SrLaAl (space group Pnma) | r2SCAN | volume: 33.0 Å³ per atom
Li<sub>9</sub>Al<sub>13</sub>Cr<sub>6</sub>O<sub>30</sub> (space group P2/m) | r2SCAN+U | volume: 9.0 Å³ per atom
ordered Mg<sub>0.5</sub>Zn<sub>0.5</sub>MoN<sub>2</sub> (space group Pm) | HSE06 | calculated least direct gap: 2.72 eV
Cu<sub>3</sub>BO<sub>6</sub> (space group Pnma) | HSE06 | calculated least direct gap: 1.70 eV
RbNbO3 (space group R-3) | r2SCAN | shear modulus: 35 GPa | Young's modulus: 90 GPa
Cu2Zn2O3 (space group Cmc21) | r2SCAN | energy of formation: -1.06 eV per atom
ScPtGe<sub>2</sub>As<sub>5</sub> (space group P3m1) | r2SCAN+rVV10 | net moment: 0.00 μB per atom
Zr<sub>3</sub>Pd<sub>4</sub>B<sub>3</sub> (space group P321) | r2SCAN | density: 8.70 g/cm³ | cohesive energy: 5.92 eV/atom | states at Fermi level: 0.319 per eV per atom